DFT results

Q: What does transition-state theory on HSE06-D3(BJ)//r2SCAN+rVV10 with a ωB97M-V cluster correction give for the etch step (*O)Si(CH3)3 + HF(g) + H2O(g) → *OH + H2O(g) + SiF(CH3)3(g) (HF breaking the last Si-O back bond, with H2O as the proton's relay) on α-cristobalite SiO2(101) with 4.9 single silanols per nm² (1.63 nm² cell) (remark: r2SCAN+rVV10 missed its lab check on barriers)?
A: The log10 of the rate constant in s⁻¹ for reaction from the adsorbed state at 25 °C is -15.4, the log10 of the rate constant in s⁻¹ for reaction from the adsorbed state at 250 °C is -3.7 and the log10 of the rate constant in s⁻¹ for reaction from the adsorbed state at 600 °C is 2.4.